Calculated properties

Compound; Functional; Remark; Result
Ga on In's site beside a vacancy of Se in free-standing monolayer InSe; HSE06; such sites, shapes and spins missed their lab check; "net spin moment (charge -2) 0.0 μB; distance from the Ga atom to its nearest neighbour, Se (charge -2) 2.51 Å; Bader charge of the Ga atom (charge -2) 0.40 e"
substitutional Nb atom in the top layer of Ru(10-11); rev-vdW-DF2; this method missed its lab check on pure metals; "substitution energy (Nb taken from solid Nb, Ru returned to solid Ru) -0.95 eV; segregation energy (from the like site 4.4 Å deep, negative if this site is favored) -0.35 eV"